Simulation summary

When a Ga atom (bonded to 4 O; 3.42 Å from the defect) at an O vacancy with one H 2.1 Å away (charge -1; as H on metal; the missing O was bonded to 3 In; the metals nearest to the vacant site are In at 1.8 Å, In at 2.1 Å, In at 2.5 Å, In at 3.7 Å and In at 3.7 Å) in amorphous 3:1:2 indium-gallium-zinc oxide is calculated with r2SCAN meta-GGA (remark: not checked against measurements; a learned potential made the glass; the structure isn't a minimum in HSE06; it may ionize in a larger cell; metals trap two of the electrons, and in HSE06 such forms are almost never as stable as charge +1; without the cell's charged background, about 0.2 eV higher per unit of positive charge; with the core hole its sign may differ), the initial-state ΔBE(Ga 1s) vs. the Ga mean in the defect-free film is 0.10 eV and the initial-state Ga 1s core-level binding energy shift relative to the same atom in the defect-free structure is 0.15 eV.

When Ru on Ga's site in zinc-blende GaAs in F-43m (in its lowest form at each charge) is calculated with r2SCAN meta-GGA, the lowest eigenvalue of the elastic dipole tensor in charge state 0 (positive for lattice expansion) is -3.7 eV, the middle principal value of the elastic dipole tensor P_ij at q = 0 (positive = expands the crystal) is -3.2 eV and the largest eigenvalue of the defect force-dipole tensor at charge 0 (positive when the defect expands the lattice) is 2.9 eV.

We ran HSE06-D3(BJ)//r2SCAN+rVV10 on the reaction N-Ta(NMe2)4* + N2H4 → N-Ta(NMe2)3(NHNH2)* + HNMe2 (co-reactant's ligand exchange; following N-H* + Ta(NMe2)5 → N-Ta(NMe2)4* + HNMe2; the grafted Ta is bonded to one NH of the surface) on β-Si3N4(0001) functionalized with 6.0 NH2 and 6.0 NH per square nanometer (1.50 nm² cell) (remark: r2SCAN+rVV10 missed its lab check on barriers; a higher saddle may lie on the way) and found that its reaction barrier with respect to the adsorbed initial state is 1.42 eV, its ΔE_TS (vs. separated reactants) is 0.89 eV, its reverse barrier from the adsorbed products is 0.48 eV and its overall E_a (max. rise from any state to a later state, incl. desorption) is 1.42 eV.

When O vacancy with added N near the amorphous SiO2/amorphous InGaZnO4 interface (2.2 Å into the amorphous InGaZnO4 from interface 2) is calculated with HSE06 hybrid DFT (remark: one site in one model; shallow levels aren't counted; the passivant doesn't stay bonded at the defect; includes a wider rearrangement of the stack; a more oxidized form may be more stable), the lowest-formation-energy charge state with the Fermi level at the valence band edge of amorphous InGaZnO4 is 5 e and the stable charge state at the CBM of amorphous InGaZnO4 is -1 e.

We ran HISS on V_O+SH near the interface of amorphous Al2O3 on amorphous InGaZnO4 (0.2 Å into the amorphous InGaZnO4 from interface 1) (remark: one site in one model; a metastable level in HSE06; the glass itself may hold the carrier; the passivant doesn't stay bonded at the defect; an unsure charge correction; its depth differs with its charge; the same calculation in HSE06 missed its lab check) and found that its E_t − E_v (+5/+4), a-InGaZnO4 is 3.02 eV.

We ran r2SCAN ΔSCF on HSE06+D3(BJ) geometries on an Al atom (bonded to 5 O at 1.83 to 1.99 Å; 1.8 Å from the defect's centre; 2.2 Å into the amorphous Al2O3 from the interface) at an O dangling bond (backed by one Al) (charge -1; 1.4 Å into the amorphous Al2O3 from the interface) in a stack of monolayer WSe2 capped with amorphous Al2O3 (remark: atoms' shifts narrowly missed their lab check; one small model of the interface; includes a wider rearrangement of the stack; a bond of the stack has broken; the frozen core made Al's shifts 12% off in test molecules) and found that its Al 2p binding energy shift relative to the average inside the defect-free amorphous Al2O3 is -0.05 eV.

We ran ωB97X-D3(BJ) on the gas-phase formation of SiH3OCH2CH3 and HN(CH3)2 from SiH3N(CH3)2 and CH3CH2OH by protonolysis and found that its reaction entropy ΔS_r (298 K, 1 bar) is -1.7 J/(mol K) and its vibrational zero-point term in Δ_rH is 2.5 kJ/mol.

When Cl on O's site in amorphous InGaZnO4 of low density (5.24 g/cm³) (Fermi level at the conduction band minimum, against ½Cl2 and ½O2) is calculated with HISS (remark: a learned potential made the glass; not checked against measurements), the formation energy standard deviation among defect sites, charge +1 is 0.29 eV.